{"formula": "ZnTe", "sg": "F-43m", "case": "As on Te's site, charge -1, no free-carrier scattering, 1e20 defects/cm³", "xc": "r2SCAN + T-matrix and Boltzmann transport", "remark": "this method missed its lab check on dopants that give free carriers", "κ_lat at 300 K with the defects modeled as pure mass disorder [W m-1 K-1]": 17.0}
{"formula": "B3 aluminum arsenide", "case": "substitutional carbon on the arsenic site (C_As), charge -1, Td symmetry, local vibrational mode: the 2nd highest of 4, mostly of atoms other than the defect's C, 3-fold degenerate, in a phonon gap", "xc": "r²SCAN", "remark": "its lab check passed, but had no case like this", "ν_harm [cm^-1]": 310, "vibrational wavenumber in the harmonic approximation using a cell with 64 sites and a single k point [cm^-1]": 310}
{"formula": "reaction Cu(Me-amd)* → Cu(CH3NC(CH3)NCH2)* + H* on Al-terminated θ-CuAl2(001) precovered with 15.7 Al per nm²", "case": "1.46 nm² cell, Me-amd: N,N'-dimethylacetamidinate", "xc": "harmonic transition-state theory on RPBE//rev-vdW-DF2", "remark": "the surface itself rearranges; an adsorbed state may be short-lived; no saddle was found on the path; may be too fast, as any rise to the separated fragments isn't counted", "log10 kf(200 °C) in s⁻¹": -2.0, "log10 kf(300 °C) in s⁻¹": 0.7, "log10 kf(400 °C) in s⁻¹": 2.7}
{"formula": "ordered Hf0.5Zr0.5O2", "sg": "No. 7", "case": "yttrium–fluorine defect pair (Y_Zr–F_O), polar orthorhombic phase, Hf and Zr in alternate (001) planes, charge -1, spin 1/2, on the O site with 1 Hf and 2 Zr at a mean 2.11 Å, about C1 symmetry, nucleus: Zr with 7 O at 2.07 to 2.22 Å, 3.33 Å from the atom with the most spin", "xc": "r2SCAN on HSE06 geometries", "remark": "not checked against measurements; this charge is never the stable one; the sign means little, as η is near 1", "quadrupolar coupling constant of ⁹¹Zr [MHz]": 12.0}
{"formula": "h-boron nitride", "case": "nitrogen–aluminum defect pair (N_B–Al_B), at the measured lattice, charge +1, spin 1/2, about C1 symmetry, nucleus: B with 3 N at 1.43 to 1.47 Å, 2.48 Å from the atom with the most spin", "xc": "HSE06", "remark": "in a test radical the isotropic part was over 25% off the all-electron value", "smallest-magnitude principal value of the ¹¹B hyperfine tensor [MHz]": -1.45, "principal ¹¹B hyperfine coupling constant with the second-largest absolute value [MHz]": -2.76, "largest-magnitude principal value of A(¹¹B) [MHz]": -4.25, "core spin-polarisation contribution to the ¹¹B Fermi contact term [MHz]": -0.54}
{"formula": "rhombohedral perovskite lanthanum aluminate", "case": "substitutional antimony on the aluminum site (Sb_Al), charge 0, atom: Sb with 6 O at 2.08 to 2.18 Å, part of the defect", "xc": "r²SCAN", "ground-state Bader charge of Sb [e]": 2.04}
{"formula": "non-crystalline Hf0.5Zr0.5O2 layer over a non-crystalline SiO2 underlayer", "case": "Si atom (bonded to 1 H at 1.43 Å and 3 O at 1.60 to 1.64 Å; bonded to the added H; 3.0 Å into the amorphous SiO2 from the interface) at interstitial H (charge -1; 2.5 Å into the amorphous SiO2 from the interface) in a stack", "xc": "r2SCAN ΔSCF on HSE06 geometries", "remark": "atoms' shifts narrowly missed their lab check; one small model of the interface; the frozen core made Si's shifts 12% too large in test molecules; not converged with the cell's size", "Si 2p BE shift (reference: mean peak position inside the amorphous SiO2, defect absent) [eV]": -1.08}
{"formula": "hydrogen-terminated silicon (110) with one Si-H bond per top-layer atom", "case": "etch step (*Si)(*SiH)2Si(OH) + H2O(g) + NH3(g) → (*SiH)2Si(OH)2 + *SiH + NH3(g) (H2O breaking the Si-Si back bond, with NH3 as the proton's relay), A_cell = 1.25 nm²", "xc": "HSE06-D3(BJ)//r2SCAN+rVV10", "remark": "r2SCAN+rVV10 missed its lab check on barriers; a higher saddle may lie on the way; the saddle covers only a later part of the step", "activation energy from the adsorbed state [eV]": 1.70, "energy of the transition state with respect to the infinitely separated reactants [eV]": 0.82}
{"formula": "dinickel silicide", "sg": "No. 62", "case": "vacancy-mediated vanadium diffusion, at a Ni lattice site with a paired Ni vacancy, cell axes ordered b < a < c", "xc": "optB86b-vdW on r2SCAN geometries", "magnetic moment of V at the transition state [μ_B]": 0}
{"formula": "gallium interstitial in amorphous HfO2", "case": "charge state +3, averaged over cells", "xc": "r²SCAN", "remark": "a learned potential made the glass", "Bader net charge qB of Ga at the initial site of the migration path [e]": 1.96, "total magnetisation at the starting point of the migration path [μ_B]": 0.0, "distance between Ga and the closest neighboring atom in the initial configuration for migration [Å]": 1.85, "lattice strain energy of the amorphous network before the migration jump [eV]": 4.47}
{"formula": "amorphous form of InGaZnO4", "case": "H atom (neighbours Zn at 1.66 Å (which has 3 O), Zn at 1.81 Å (3 O); nearest O at 2.27 and 2.46 Å) at an O vacancy with one H 2.5 Å away (charge 0; as H on metal; the missing O was bonded to 2 In and 2 Zn; the metals nearest to the vacant site are In at 2.3 Å, Zn at 2.4 Å, Zn at 2.4 Å, In at 2.8 Å and Zn at 2.9 Å)", "xc": "LAK on r2SCAN geometries", "remark": "not checked against measurements; a learned potential made the glass; it may ionize in a larger cell; this form is never the stable one in HSE06", "isotropic ¹H HFCC [MHz]": 18.5, "¹H hyperfine coupling tensor principal component (smallest in magnitude) [MHz]": 17.9, "¹H HFCC (intermediate-magnitude principal component) [MHz]": 18.1, "¹H A-tensor principal value (largest by absolute value) [MHz]": 19.4}
{"formula": "Au", "sg": "Fm-3m", "case": "Cl migration by the interstitial mechanism, under 1 bar each of HCl and H2, as if the solution stayed dilute and no compound formed", "xc": "PBEsol + harmonic transition-state theory on rescaled r2SCAN geometries and vibrations", "remark": "not checked against measurements; the small cell strains the interstitial, raising its energy; the small cell strains the saddle, raising its energy; the barrier differs much at the rougher settings that chose the path", "log10 P (permeability in atoms/m/s, T = 100 °C)": -46.2, "log10 P (permeability in atoms/m/s, T = 400 °C)": -17.5, "log10 P (permeability in atoms/m/s, T = 800 °C)": -4.2}
{"formula": "amorphous In2O3", "case": "In atom (bonded to 6 O; 3.85 Å from the defect) at an O vacancy with one H 3.3 Å away (charge -1; as H on metal; the missing O was bonded to 3 In; the metals nearest to the vacant site are In at 1.4 Å, In at 1.9 Å, In at 2.3 Å, In at 3.1 Å and In at 3.8 Å)", "xc": "LAK on r2SCAN geometries", "remark": "such values missed their lab check, which had only other elements; a learned potential made the glass; metals trap two of the electrons, and in HSE06 such forms are almost never as stable as charge +1", "indium-115 quadrupolar coupling C_Q [MHz]": -287}
{"formula": "gas-phase abstraction Ru(Me-amd)2(CO)2 + CH3 → Ru(CH3NC(CH3)NCH2)(Me-amd)(CO)2 + CH4", "case": "Me-amd: N,N'-dimethylacetamidinate", "xc": "transition-state theory with Eckart tunneling on r2SCAN-D4//ωB97X-D3(BJ)", "remark": "not checked against measurements", "base-10 logarithm of the limiting high-pressure rate constant k∞ in cm³ molecule⁻¹ s⁻¹ at 100 °C": -14.8, "base-10 logarithm of the limiting high-pressure rate constant k∞ in cm³ molecule⁻¹ s⁻¹ at 200 °C": -14.5, "base-10 logarithm of the limiting high-pressure rate constant k∞ in cm³ molecule⁻¹ s⁻¹ at 300 °C": -14.3, "base-10 logarithm of the limiting high-pressure rate constant k∞ in cm³ molecule⁻¹ s⁻¹ at 400 °C": -14.1}
{"formula": "monoclinic ZrO2", "sg": "P21/c", "case": "Y on Zr's site next to a vacancy of O, in its lowest form at each charge", "xc": "DD-r2SCAN", "remark": "the supercell may bias an open shell's anisotropy; not checked against measurements", "lowest principal value of the force dipole tensor at defect charge q = 0 (positive when it dilates the crystal) [eV]": 3.9, "middle principal value of the elastic dipole tensor Pij at q = 0 (positive = expands the crystal) [eV]": 4.2, "P1 in the 0 charge state (elastic dipole principal values ordered P1 ≥ P2 ≥ P3, positive for dilatation of the crystal) [eV]": 8.0}
{"formula": "amorphous oxide with a metal composition of In:Ga:Zn = 10:1:1", "case": "O atom (bonded to 3 In at 2.09 to 2.21 Å), quenched structure 7, no defects", "xc": "HSE06 on r2SCAN geometries", "remark": "such values missed their lab check; a learned potential made the glass", "NQCC C_Q for ¹⁷O [MHz]": -3.06}
{"formula": "ligand-exchange equilibrium [Zr(OH)2(H2O)6]²⁺ + C2H4O2 ⇌ [Zr(C2H3O2)(OH)(H2O)5]²⁺ + 2 H2O in water", "case": "ligand, in any protonation state: acetate", "xc": "ωB97M-V/SMD//B3LYP-D4 with no outer waters", "remark": "not checked against measurements, and ωB97M-V/SMD's mean absolute error on binding constants is 9.3 log units", "log K value for the reaction at 25 °C": 5.0, "standard Gibbs energy of reaction (ΔrG°) at 25 °C [kJ/mol]": -28.8}
{"formula": "dimolybdenum carbide", "sg": "No. 60", "case": "vacancy-mediated rhenium diffusion, replacing molybdenum, paired with a molybdenum vacancy, with a < c < b", "xc": "PBEsol on r2SCAN geometries", "remark": "the same calculation in r2SCAN missed its lab check", "activation energy for diffusion with a frozen-in vacancy concentration [eV]": 2.67}
{"formula": "clean Ru(0001)", "case": "loss peak (mostly the umbrella of CH3 bonded to N) in the infrared difference spectrum (after less before, reacting groups only, field normal to the surface, 20 cm-1 line width) of the step NMe2* + H* → HNMe2 (earlier: HNMe2 dissociates at a bond to H), 1.0 nm² per periodic cell", "xc": "r2SCAN+rVV10", "remark": "not checked against measurements; the product may have lower forms", "decrease in IR intensity per cell (single-line equivalent, matched by peak height) [km/mol]": 2.8}
{"formula": "interstitial H near the interface of Al2O3 on In0.5Ga0.5As(110)", "case": "0.2 Å into the amorphous Al2O3 from interface 2, the lower (110) face of In0.5Ga0.5As against Al2O3, bonded to 1 As at charge +1, bonded to 1 Al + 1 Ga at charge -1", "xc": "r²SCAN", "remark": "one site in one model; one charge is only metastable; the H stays a proton, with its electrons on the stack's own atoms; the same calculation in HSE06 missed its lab check", "+1/0 trap level above the In0.5Ga0.5As valence band edge [eV]": 0.95}
{"formula": "adsorbed Al(C2H5)3 on iPr-dad-precovered (1.2 nm⁻²) Al/Ni-terminated NiAl(110)", "case": "1.64 nm² cell, iPr-dad: 1,4-diisopropyl-1,4-diazabutadiene", "xc": "rev-vdW-DF2", "remark": "this method missed its lab check on clean surfaces", "adsorbate binding energy (negative = attractive) [eV]": -1.20}
{"formula": "HfSiO4", "sg": "I41/amd", "case": "Co on Hf's site, net spin 4 μB at charge -1 and 3 μB at charge -2", "xc": "HISS + one-dimensional multiphonon theory with HSE06 coupling", "remark": "a real capture probably passes through an excited state; from an extrapolated curve; other routes probably dominate; depends on where the coupling is taken; such values missed their lab check badly, and real capture can be far faster", "σp(T = 300 K) for direct multiphonon capture of a hole at a defect of charge -2 [cm²]": 1.6e-19}
{"formula": "corundum (alumina)", "case": "lanthanum–carbon defect pair (La_Al–C_Al), lowest formation energy configuration for each q", "xc": "r²SCAN", "remark": "the supercell may bias an open shell's anisotropy; not checked against measurements", "rate of change of the formation energy with equibiaxial tensile strain in (001), charge +2, Fermi level at the top of the valence band [meV/%]": -277, "lowest slope of formation energy vs. tensile strain among defect orientations, uniaxial stress along [100], charge +2, Fermi level at the valence band maximum [meV/%]": -137, "upper limit over orientations of the formation energy vs. tensile strain slope, uniaxial stress along [100], charge +2, Fermi energy at the valence band edge [meV/%]": -41}
{"formula": "α-cristobalite SiO2(101) with 4.9 single silanols per nm²", "case": "reaction O-H* + SiH3(NEt2) → O-SiH3* + HNEt2 (first ligand exchange), 1.63 nm² cell", "xc": "HSE06-D3(BJ)//r2SCAN+rVV10", "remark": "not checked against measurements", "reactant adsorption energy (negative if bound) [eV]": -0.84, "final-state energy with the by-product desorbed, referenced to the isolated reactants [eV]": -0.69, "E(separated products) − E(separated reactants) at the best site found [eV]": -0.76, "energy of the adsorbed products relative to the separated reactants, prior to desorption [eV]": -1.41, "desorption energy of the gas-phase product [eV]": 0.72}
{"formula": "GaAlAs2 (space group P-4m2) with 12.5% of the Al atoms replaced by Cd (1.4×10²¹ cm⁻³)", "case": "non-SOC calculation, ordered alloy host at its undoped r2SCAN lattice constants, periodic neutral impurity array", "xc": "LAK on r2SCAN geometries", "remark": "the same calculation in HSE06 missed its lab check; the mass is rough, as the band is strongly mixed", "hole optical effective mass [m_e]": 0.553, "unscreened plasma frequency [eV]": 1.85}
{"formula": "N_O with added H near the a-Al2O3/a-InGaZnO4 interface", "case": "a-InGaZnO4 side of interface 1, d = 6.5 Å", "xc": "HISS", "remark": "one site in one model; the glass itself may hold the carrier; the passivant doesn't stay bonded at the defect; includes a wider rearrangement of the stack; the same calculation in HSE06 missed its lab check", "thermodynamic transition level ε(+3/0) relative to the valence band maximum of amorphous InGaZnO4 [eV]": 2.68}
{"formula": "clean Pt(111)", "case": "surface Pt atom (bonded to 9 Pt, and to N of the adsorbate; 0.1 Å above the adsorbate-free surface's top heavy atom; one of 3 alike) beside the adsorbed product of the step NH2* → NH* + H* (earlier: NH2 is adsorbed alone), θ = 0.94 nm⁻²", "xc": "RPBE ΔSCF on r2SCAN+rVV10 geometries", "remark": "the program warned about the relaxation's electronic state; the product may have lower forms", "Pt 4f7/2 core-level binding energy relative to EF (calibrated against one experimental peak) [eV]": 71.37, "EB(Pt 4f7/2) − EB(substrate Pt 4f7/2) [eV]": 0.31}
{"formula": "hydroxylated bixbyite Y2O3(111), with 3.1 bridging OH per nm²", "case": "reaction O-H* + AlMe3 → O-AlMe2* + CH4 (first ligand exchange), 1.94 nm² cell", "xc": "RPBE//r2SCAN+rVV10", "remark": "not checked against measurements", "adsorption energy before reaction (negative if bound) [eV]": -1.23, "energy change on going from the separated reactants to the separated products [eV]": -1.29, "energy of the separated products relative to the separated reactants, at the best site found [eV]": -2.00, "ΔE_rxn from the separated reactants to the adsorbed products, prior to desorption [eV]": -1.18, "desorption energy of the gaseous product [eV]": -0.11}
{"formula": "β-phase Ga2O3(-201) with an amorphous SiO2 overlayer", "case": "O atom (bonded to 2 Si at 1.64 to 1.66 Å with an angle of 131°; 5.0 Å from the defect's centre; 1.5 Å into the amorphous SiO2 from the interface) at interstitial H (charge +1; 0.3 Å into the β-Ga2O3 from the interface) in a stack", "xc": "HSE06 ΔSCF", "remark": "atoms' shifts narrowly missed their lab check; one small model of the interface; a lower structure may be missing; includes this model's interface dipole", "O 1s core-level binding-energy shift vs. the mean line in undefected β-Ga2O3 [eV]": 1.95}
{"formula": "wurtzite gallium nitride", "sg": "No. 186", "case": "vacancy–manganese defect pair (Vac_N–Mn_Ga), charge +2, spin 3/2, about Cs symmetry, nucleus: Ga with 4 N at 1.93 to 1.98 Å, 3.08 Å from the atom with the most spin, mean of 2 alike", "xc": "HSE06", "remark": "may be spin-contaminated", "⁶⁹Ga nuclear quadrupole coupling eQV_zz/h [MHz]": 10.7, "EFG asymmetry parameter η": 0.50, "atomic spin population (Voronoi partitioning) [electrons]": 0.008, "spin-up minus spin-down s occupation in the atom's PAW sphere [electrons]": 0.003, "local p-channel spin population (PAW-sphere projection) [electrons]": 0.005, "d-orbital spin population in the atom's PAW sphere [electrons]": 0.001}
{"formula": "amorphous In-Ga-Zn oxide (In:Ga:Zn = 2:3:1)", "case": "O atom (bonded to 1 In and 2 Ga; 2.96 Å from the defect) at an O vacancy holding two H (charge 0; as two H on metals; the missing O was bonded to 2 In and 2 Ga; nearest metals Ga at 2.2 Å, In at 2.3 Å, In at 2.4 Å, Ga at 2.5 Å and In at 3.4 Å)", "xc": "HSE06 on r2SCAN geometries", "remark": "such values missed their lab check; a learned potential made the glass", "NQCC C_Q for ¹⁷O [MHz]": 6.10}
{"formula": "rutile TiO2", "sg": "P42/mnm", "case": "Pt on Ti's site, charge 0, atom: Ti with 6 O at 1.93 to 1.98 Å, 3.6 Å from the defect", "xc": "PBEsol ΔSCF on r2SCAN geometries", "remark": "such values missed their lab check, which had only other elements", "ΔBE(Ti 2p) vs. defect-free bulk [eV]": -0.09}